Simulation summary

Compound & Space group & Case & Functional & Remark & Result \\
\hline
V_O + F near the Al$_{2}$O$_{3}$/GaN(0001) interface & - & GaN(0001)/a-Al$_{2}$O$_{3}$, Ga face, interface 1, distance 1.1 Å into a-Al$_{2}$O$_{3}$ & HSE06 & one site in one model; includes a wider rearrangement of the stack; not checked against measurements & binding energy E$_{b}$ referenced to an isolated F atom, positive for a bound state, with the defect charge unchanged at +1 6.39 eV; F binding energy E$_{b}$ (free-atom reference, positive if bound, E$_{F}$ at the GaN CBM) 5.54 eV \\
a-In–Ga–Zn–O with cation ratio In:Ga:Zn = 1:3:2 & - & Ga atom (with a share of the trapped electrons; neighbours O at 1.83, 2.02 and 2.05 Å; nearest metal Zn at 2.37 Å; 1.56 Å from the defect) at an O vacancy holding one H (charge -1; as H on metal; the missing O was bonded to 2 Ga and 1 Zn; nearest metals Ga at 1.6 Å, Zn at 1.7 Å, Ga at 1.9 Å, Ga at 2.9 Å and Zn at 3.4 Å) & HSE06 ΔSCF on r2SCAN geometries & not checked against measurements; a learned potential made the glass; it may ionize in a larger cell; metals trap two of the electrons, and in HSE06 such forms are almost never as stable as charge +1; without the cell's charged background, about 0.2 eV higher per unit of positive charge & core-electron binding energy shift ΔCEBE of Ga 2p from the Ga mean in the defect-free film -0.95 eV \\
the reaction CH3CH(CH3)OH* → CH3CH(CH2)OH* + H* on Rh(111) precovered with 2.5 Me-amd per nm² & - & 1.57 nm² cell, Me-amd: N,N'-dimethylacetamidinate & optB88-vdW//rev-vdW-DF2 & the same calculation in rev-vdW-DF2 missed its lab check on clean surfaces' barriers; any barrier to entering the layer is left out & transition-state energy relative to the gas-phase reactant -0.10 eV \\
the reaction Co(Me-amd)2(g) + 2 HCHO(g) → Co(s) + 2 C2H2(g) + 4 HCN(g) + 2 CO(g) + 7 H2(g) & - & Me-amd: N,N'-dimethylacetamidinate & optB88-vdW//rev-vdW-DF2 & this method missed its lab check, putting depositions too far uphill & electronic energy change of the reaction, ΔE 11.62 eV; reaction free energy at 200 °C with each gas at 1 bar 1.94 eV; reaction free energy at 300 °C with each gas at 1 bar 0.31 eV; reaction free energy at 400 °C with each gas at 1 bar -1.33 eV \\
a-In–Ga–Zn–O with cation ratio In:Ga:Zn = 2:1:2 & - & O atom (bonded to 1 In, 1 Ga and 1 Zn; 3.23 Å from the defect) at an O vacancy (charge +2; the missing O was bonded to 2 In and 1 Ga; nearest metals Ga at 2.0 Å, In at 2.2 Å, In at 2.5 Å, Ga at 3.3 Å and Zn at 3.6 Å) & r2SCAN & not checked against measurements; a learned potential made the glass; includes a lasting rearrangement of the glass; without the cell's charged background, about 0.2 eV higher per unit of positive charge; with the core hole its sign may differ & O 1s binding energy shift in the initial-state approximation, relative to the O mean in the pristine film -0.03 eV; initial-state chemical shift of the O 1s XPS binding energy from the same atom's defect-free value 0.16 eV \\
monoclinic hafnium dioxide & - & vacancy–H defect pair ($\mathrm{V_{Hf}}$–$\mathrm{H_{i}}$), spin magnetic moments of 1 and 0 μB in charge states -2 and -3, respectively & DD-r2SCAN & one charge is never the lowest (negative U); such values missed their lab check & vertical emission energy for radiative electron capture at charge state -2 2.78 eV; E$_{abs}$ for electron photoemission to the conduction band from q = -3 (vertical) 5.86 eV \\
(110) surface of molybdenum with a 2×1 superstructure of oxygen in threefold hollows at half-monolayer coverage & - & C atom (in C13H17HfO; bonded to 3 C and Hf; one of 2 alike) of reacted Hf(MeCp)2Me(OMe) (split into C13H17HfO (on Mo and O) and CH3 (on Mo)), θ = 0.55 nm⁻² & RPBE ΔSCF on r2SCAN+rVV10 geometries & its lab check passed, but had no case like this; other products may be lower & C 1s core-level binding energy relative to E$_{F}$ (calibrated against one experimental peak) 284.93 eV \\
bare Ru(10-10) & - & ordered monolayer of the carboxylic acid C13H26O2 (R-COOH → RCOO* + ½ H2, R = dodecyl), 4.36 molecules per nm², 1 per cell & optB88-vdW on rev-vdW-DF2 geometries & not checked against measurements; noisy by about 0.05 eV & φ (uncoated substrate) 5.05 eV \\
titanium disilicide & Cmcm & C–vacancy defect pair ($\mathrm{C_{i}}$–$\mathrm{V_{Ti}}$) & RPBE + defect scattering theory & not checked against measurements; only metastable, as the same atoms are lower as a pair & Δρ$_{0}$,avg/c in the dilute limit 60.7 μΩ cm per at.% \\
V_O with 2 added H near the a-Al$_{2}$O$_{3}$/a-SiO$_{2}$ interface & - & within non-crystalline Al$_{2}$O$_{3}$, 2.6 Å from interface no. 1 & HISS & one site in one model; a metastable level in HSE06; the passivant doesn't stay bonded at the defect; includes a wider rearrangement of the stack; the same calculation in HSE06 missed its lab check & (+3/+2) charge transition level above the a-Al$_{2}$O$_{3}$ VBM 0.73 eV; (+2/+1) charge transition level above the a-Al$_{2}$O$_{3}$ VBM 5.24 eV \\
HfF$_{4}$(100) with an extra HfF$_{4}$ formula unit & - & ligand transfer F* + Hhfac → hfac* + HF, which hands hfac to the added Hf atom (originally bonded to 6 F), A = 1.52 nm² per surface cell & r2SCAN+rVV10 & not checked against measurements; the product has a lower form & ΔE$_{rxn}$ from the most strongly bound state found to the separated products 1.30 eV \\
O interstitial near the amorphous HfO$_{2}$/amorphous Al$_{2}$O$_{3}$ interface & - & d = 0.9 Å into a-Al$_{2}$O$_{3}$ from interface 2, configuration 2 O at q = +2 and 2 Al + 2 Hf at q = -2, E$_{F}$ − E$_{V}$(a-HfO$_{2}$) = 0, O$_{2}$-molecule chemical potential & HSE06 & one site in one model; includes a wider rearrangement of the stack; the defect moves or rebonds away from this site; not converged with the cell's size; not checked against measurements & E$_{f}$ (q = -1) 3.05 eV \\